DFT results

With r2SCAN, we obtain for monoclinic K4AgAuAs2 in C2/m (remark: doubtful: it includes the strain energy of another functional's geometry) an energy of mixing from K2AgAs and K2AuAs in the Cmcm structure of -3.461 meV/atom.